| Crystal | System | Method | Remark | Lower limit of log10 of the uptake rate on oxidised TiN over that on HfO2 at 250 °C | log10 of the oxidized-TiN/HfO2 uptake rate ratio, upper limit, at 250 °C |
|---|---|---|---|---|---|
| TiN(111) with a full O layer on the sites of the next N layer and one third of the O terminated by H, versus amorphous HfO2 (6.7 OH/nm²) | initial uptake of MoO2Cl2 after the inhibitor butanethiol (100 Pa; a layer with a one-molecule gap in each cell wherever it stays), precursor supplied at 10 Pa | transition-state theory on r2SCAN+rVV10 (no better than guessing on published processes) | this method missed its lab check on sticking probabilities; first steps on ideal surfaces, not a film's selectivity; one patch of a glass that a learned potential made; the limits are for a further step that takes 1 s or no time; this approach missed its lab check on selectivity; uptake on oxidised TiN is rough | -1.4 | 0.0 |